Simulation summary

| Formula | Space group | Case | Method | Remark | Energy of substitution [eV] |
|---|---|---|---|---|---|
| Zr2V3Ir | R-3m | Ta atom occupying a vanadium lattice site, site fraction 1/12 | DFT-LDA | doubtful: it includes the strain energy of another functional's geometry | 0.23 |